Q: What does rVV10 give for monoclinic tantalum ditelluride (C2/m, monoclinic)?
A: The DOS near EF (about ±0.4 eV) is 0.420 states/eV per atom.